Computed values

HSE06@PBE predicts that a 2D slab of Bi1 Sb3 Se1 Te5 (remark: doubtful) has an E_vac − E_VBM of 5.2 eV.
DFT (PBEsol) predicts that a 2D slab of dipotassium monoxide has an E_vac − E_VBM of 1.7 eV.
DFT (PBEsol) gives a 2D slab of tin(II) oxide an E_vac − E_VBM of 5.5 eV.
hybrid DFT (HSE06) predicts that a 2D slab of anhydrous magnesium chloride has an E_vac − E_VBM of 9.2 eV.